Computed values

tetragonal NbNi₄ (I4/m)
functional: HSE06
remark: without LO-TO splitting
highest optical phonon frequency at Γ: 240 cm-1

rhombohedral ordered Mg₀.₈Zn₀.₂O (R-3m), +0.8% biaxial strain in the (0001) plane
functional: PBEsol
remark: without LO-TO splitting
highest optical phonon frequency at Γ: 656 cm-1

monoclinic ClN₃Sr (P2₁/m)
functional: PBEsol
remark: without LO-TO splitting
highest optical phonon frequency at Γ: 2152 cm-1

rhombohedral BaLi₂Na₂P₂ (R-3m)
functional: PET-MAD-S 1.6 (machine-learned potential)
remark: without LO-TO splitting
highest optical phonon frequency at Γ: 346 cm-1

tetragonal CoSiY (P4/nmm)
functional: r²SCAN
remark: without LO-TO splitting
highest optical phonon frequency at Γ: 370 cm-1

orthorhombic scandium disilicide (Cmcm)
functional: MACE-MPA-0 (machine-learned potential)
remark: without LO-TO splitting
highest optical phonon frequency at Γ: 399 cm-1

Ti2GaN (R-3m), at 20 GPa
functional: PBEsol
remark: without LO-TO splitting
highest optical phonon frequency at Γ: 685 cm-1

rhombohedral Al₃AsGaSb₃ (R3m), +3% uniaxial strain along [1-100], other dimensions held
functional: r²SCAN
remark: without LO-TO splitting
highest optical phonon frequency at Γ: 348 cm-1

cubic zinc fluorotitanate (Fm-3m), -3% biaxial strain in the (001) plane
functional: r²SCAN
remark: without LO-TO splitting
highest optical phonon frequency at Γ: 743 cm-1

In2Al3As3Bi2 (R3m)
functional: PET-OMat-S (machine-learned potential)
remark: without LO-TO splitting
highest optical phonon frequency at Γ: 324 cm-1

triclinic BaCu₂S₃SeSi (P1), on the lattice of BaCu2GeS3Se
functional: PBEsol
remark: without LO-TO splitting
highest optical phonon frequency at Γ: 493 cm-1

tetragonal CdHg₂MgSe₄ (I-42m)
functional: PBEsol
remark: without LO-TO splitting
highest optical phonon frequency at Γ: 271 cm-1

triclinic Ag₂Br₂HgI₂ (P1)
functional: PBEsol
remark: without LO-TO splitting
highest optical phonon frequency at Γ: 147 cm-1

Cd3Pt4Ag (I4/mmm)
functional: r²SCAN
remark: without LO-TO splitting
highest optical phonon frequency at Γ: 177 cm-1

Cd3Mg2S4Se (R3m)
functional: HSE06
remark: without LO-TO splitting
highest optical phonon frequency at Γ: 373 cm-1

ZnIn4P4S (R3m)
functional: r²SCAN
remark: without LO-TO splitting
highest optical phonon frequency at Γ: 359 cm-1